Simulation summary

With PBEsol ΔSCF on r2SCAN+rVV10 geometries, we obtain for a C atom (in CH2O; bonded to H and O, and to 3 Ta of the surface) of reacted HCOOH (split into CH2O (on Ta) and O (on Ta)) on bare θ-TaN(0001), ending in Ta (coverage 1.12 per nm²) (remark: not checked against measurements; the surface is metastable, as it has a lower form; other products may be lower) a vacuum-referenced C 1s BE shift (WF of the adsorbate-free surface added) from C coordinated to H and 2 O in HCOOH vapor of -5.77 eV.
Calculations on the gas-phase dissociative ionization e⁻ + Y(NMe2)2(OH) → Y(NMe2)2 + OH⁺ + 2 e⁻ with B2GP-PLYP-D3(BJ)//ωB97X-D3(BJ) (remark: not checked against measurements) yield an Eth (thermochemical, 0 K) of 18.29 eV.
Calculations on the band of the As-H stretch of AsH2 bonded to Ge (2 modes per cell) at the reacting site after the step AsH3(g) → AsH2* + H* (at the two atoms of one dimer (bare Ge and bare Ge)) on clean Si(001)-2×1, with its top two layers of Ge (2.4 nm² cell) with r2SCAN+rVV10 (remark: not checked against measurements; the product may have lower forms) yield a surface-normal component of the infrared intensity per cell of 4.0 km/mol.
With HSE, we obtain for an O vacancy with added H near the interface of orthorhombic Hf0.5Zr0.5O2(100) on amorphous SiO2 (1.9 Å into the amorphous SiO2 from interface 1) (remark: one site in one model; the passivant doesn't stay bonded at the defect; not checked against measurements) a binding energy of H relative to a free H atom (positive if bound), charge state +1 before and after binding of 5.11 eV and a binding energy (positive if bound) relative to a free H atom (Fermi level at mid-gap of orthorhombic Hf0.5Zr0.5O2) of 3.48 eV.
With DD-PBE0 on HSE06 geometries, we obtain for the Sr_Ga defect in GaN (charge 0, spin 1/2, about Cs symmetry, nucleus: Sr with 5 N at 2.31 to 3.05 Å, part of the defect, 2.32 Å from the atom with the most spin) (remark: the isotropic part lacks core polarization) an isotropic ⁸⁷Sr hyperfine coupling constant of 0.31 MHz and a b(⁸⁷Sr) (hyperfine convention A∥ = a + 2b) of -13.5 MHz.
Calculations on the intermediate in the aqueous cleavage of the Si-Si bond of SiF3-SiH3 (a cluster model of silicon) by water (helped by H3PO4) (3 further explicit waters, etchant at 1 mol/L, associative path; at this point: adduct) with ωB97M-V/SMD//B3LYP-D4 yield a Si-Si Wiberg bond order (bond to the leaving group) of 0.89, an IAO-derived charge of the silicon center of 1.65 e, an IAO charge q(Si) of the leaving atom of 0.27 e and a Wiberg bond index (WBI) for the new Si-O bond of 0.65.
Calculations on Ir(Me-amd)(CO)2 + H → Ir(CH3NC(CH3)NCH2)(CO)2 + H2 in the gas phase (Me-amd: N,N'-dimethylacetamidinate) with PW6B95-D3(BJ)//ωB97X-D3(BJ) (remark: the same calculation in ωB97M-V missed its lab check on transition metals' reaction enthalpies) yield an enthalpy change from reactants to products at 298 K of -71.0 kJ mol⁻¹.
Calculations on a Ge atom (bonded to 1 F at 1.73 Å, 2 O at 1.75 Å and 1 Ge at 2.43 Å; bonded to the added F; 0.9 Å into the amorphous GeO2 from the interface) at a Ge dangling bond (backed by two O and one Ge) with added F (charge 0; 1.7 Å into the amorphous GeO2 from the interface) in a stack of Ge(001)–GeO2 interface model 2 with HSE06 ΔSCF (remark: atoms' shifts narrowly missed their lab check; one small model of the interface; includes this model's interface dipole) yield a Ge 2p core-level shift relative to the mean binding energy inside defect-free Ge of 1.29 eV.
Calculations on the bimolecular gas-phase abstraction step GeH3 + SiH2I2 → GeH3I + SiH2I with transition-state theory with Eckart tunneling on PBE0-D3(BJ)//ωB97X-D3(BJ) yield a log10 k at 100 °C (high-pressure limit, k in cm³ molecule⁻¹ s⁻¹) of -14.0, a log10 k at 200 °C (high-pressure limit, k in cm³ molecule⁻¹ s⁻¹) of -13.8, a log10 k at 300 °C (high-pressure limit, k in cm³ molecule⁻¹ s⁻¹) of -13.6 and a log10 k at 400 °C (high-pressure limit, k in cm³ molecule⁻¹ s⁻¹) of -13.5.
With DD-RSH-CAM, we obtain for N on Te's site in BiSbTe3 [P2/m] (an ordered alloy, on the 2n site with 1 Sb + 2 Bi neighbours at a mean 3.04 Å) (remark: this method missed its lab check) a highest stable defect charge state of 0.00 e and a lowest stable defect charge state of -1 e.
Calculations on the removal of one surface atom as SrF2(g) on F-substituted TiO2-terminated tetragonal SrTiO3(001), initially bare, with 7.4 O per nm² each swapped for 2 F (1.21 nm² cell) with RPBE//r2SCAN+rVV10 (remark: not checked against measurements; a rebuilt layer, which a real surface needn't reach; an upper bound; the slab may be too thin) yield an energy cost of removal at the easiest site found, with any ligands abstracted from the surface of 3.05 eV.
With r²SCAN, we obtain for Cd on Ga's site in beta-Ga2O3 [C2/m] (on the Ga site with 6 O neighbours at a mean 2.00 Å, net spin 1 μB at charge 0 and 0 μB at charge -1) (remark: such barriers missed their lab check, and real ones can be far lower) a classical activation energy for electron capture at charge 0, from the CC diagram of 1.32 eV.
With PBE0-D3(BJ)//ωB97X-D3(BJ), we obtain for the gas-phase ion-pair formation e⁻ + SiBr(NMe2)3 → SiBr(NMe2)2⁻ + NMe2⁺ (rearranged) + e⁻ (remark: not checked against measurements) an Eth (thermochemical, 0 K) of 8.19 eV.
With HSE06 on r2SCAN+rVV10 geometries, we obtain for (Li, Ta)-codoped GaN in the rocksalt structure (16.7% and 16.7% of cation sites, respectively) (stress-free, one quasi-random Ga32Li8Ta8N48 cell) (remark: this method missed its lab check) a computed electronic band gap (counting any defect levels) of 2.6 eV.
With harmonic transition-state theory on rev-vdW-DF2, we obtain for the dissociation of adsorbed WOF4 into adsorbed WOF3 and F on O-covered, Si-terminated tetragonal WSi2(112) (12.1 O nm⁻²) (1.24 nm² cell) (remark: this method missed its lab check on clean surfaces' barriers; the barrier may be too high, as the path starts above the reactants' lowest state; the surface itself rearranges; the layer rearranges into a higher form than its reference, and a lower one may exist; may include a further rebuilding of the surface; DFT didn't follow the whole path; an earlier saddle may be higher) a log10 of the reactive sticking coefficient at 300 °C, neglecting site blocking by the layer of -9.1.
Calculations on a shorted capacitor of polar (Pca21) Hf0.5Zr0.5O2 (001) between W(110) electrodes (8 cation planes thick, ordered alloy, bcc W strained to fit the film, abrupt single-domain model, polarization counted from cubic fluorite, with 1/2 O removed and 1/2 F added for each outermost cation at its top interface, polarized away from the top interface) with PBEsol on r2SCAN+rVV10 geometries (remark: not checked against measurements) yield an out-of-plane E-field in the film (negative if depolarizing) of 3.7 MV/cm.
With rev-vdW-DF2//r2SCAN+rVV10, we obtain for the ligand transfer F* + HBr → Br* + HF, which hands Br to a top Hf atom (originally bonded to 5 F and 3 O) on m-HfO2(-111) fluorinated to 18.3 F per nm² (1.31 nm² cell) (remark: r2SCAN+rVV10 missed its lab check on barriers; a higher saddle may lie on the way; a lower path may exist; a surface atom is also pulled from its site; other bonds change too; the saddle covers only part of the step; the starting site has a lower form; the surface is metastable, as it has a lower form) a reverse barrier from the adsorbed products of 0.58 eV.
Calculations on F on O's site next to a vacancy of O in alpha-quartz GeO2 [P3121] (charge 0, spin 1/2, about C1 symmetry, nucleus: Ge with 2 O at 1.78 to 1.79 Å, 2.77 Å from the atom with the most spin) with HSE (remark: this charge is never the stable one; the isotropic part lacks core polarization) yield a ⁷³Ge Fermi contact hyperfine interaction of -481 MHz and a b(⁷³Ge) (hyperfine tensor with A∥ = a + 2b) of -12.1 MHz.
Calculations on a Zn atom (bonded to 4 O; 3.98 Å from the defect) at interstitial H (charge -1; as a hydroxyl; nearest metals Zn at 2.4 Å, Zn at 2.5 Å, Ga at 2.5 Å, In at 2.8 Å and Ga at 3.0 Å) in a-InGaZnO (In:Ga:Zn = 2:1:3) with LAK on r2SCAN geometries (remark: such values missed their lab check; a learned potential made the glass; metals trap two of the electrons, and in HSE06 such forms are almost never as stable as charge +1; includes a lasting rearrangement of the glass) yield a ⁶⁷Zn NMR quadrupolar coupling parameter C_Q of 30.2 MHz.
Calculations on the reaction O-H* + Sn(OtBu)4 → O-Sn(OtBu)3* + tBuOH (first ligand exchange) on hydroxylated rutile SnO2(110), with 4.7 terminal OH and 4.7 bridging OH per nm² (1.29 nm² cell) with r2SCAN+rVV10 (remark: sensitive to the slab's thickness) yield a bond distance of the new Sn-O bond in the product state of 2.01 Å.
With r2SCAN+rVV10, we obtain for monoclinic (P21/c) ZrO2 with Ca on 3.12% of the cation sites and W on 3.12% of the cation sites (stress-free, one quasi-random Zr30CaWO64 cell) (remark: not checked against measurements) a one third of the trace of the optical dielectric tensor of 4.93.
Calculations on a Zn atom (bonded to 4 O; 3.60 Å from the defect) at an O vacancy (charge +2; the missing O was bonded to 3 In and 1 Ga; nearest metals In at 2.0 Å, In at 2.2 Å, Ga at 2.4 Å, In at 2.8 Å and Zn at 3.6 Å) in amorphous InGaZnO4 of low density (4.75 g/cm³) with LAK on r2SCAN geometries (remark: such values missed their lab check; a learned potential made the glass; includes a lasting rearrangement of the glass) yield a ⁶⁷Zn NMR quadrupolar coupling parameter C_Q of -16.9 MHz.
Calculations on the (W_Hf–C_O) defect complex in ordered Hf0.5Zr0.5O2 [Pc] (polar orthorhombic phase, Hf and Zr in alternate (001) planes, charge -1, spin 1/2, on the O site with 1 Hf and 2 Zr at a mean 2.11 Å, about C1 symmetry, nucleus: W with 1 C at 1.79 Å and 5 O at 2.02 to 2.35 Å, part of the defect and with the most spin) with DD-PBE0 on HSE06 geometries (remark: transition-metal guests' couplings missed their lab check; the orbital term is left out, and may be large; the isotropic part lacks core polarization) yield a dipolar hyperfine constant T(¹⁸³W) (A∥ = A_iso + 2T) of -29.1 MHz.
With RPBE on rescaled r2SCAN geometries, we obtain for a free-standing wire, 0.56 nm across and running along [110], of Al2Pt [Fm-3m] (6 atoms per repeat, as Al4Pt2, 300 K, current along the wire) (remark: not checked against measurements; partly reconstructed from the ideal cut; very sensitive to the Fermi level) a ballistic conductance of 3.42 G₀, a specific ballistic conductance Gb/A of 1.05 ×10¹⁵ S/m², a ratio of ballistic conductance per cross-sectional area to that of the bulk of 1.21 and a ratio of electrical conductivity to that of the bulk for a common constant relaxation time of 0.693.